First-principles data

When ScNb2Pd (space group P4mm) is calculated with r2SCAN meta-GGA, the total magnetic moment per atom is 0.00 μB/atom. When Sr2AlS3 (space group Pc) is calculated with r2SCAN meta-GGA, the total magnetic moment per atom is 0.00 μB/atom.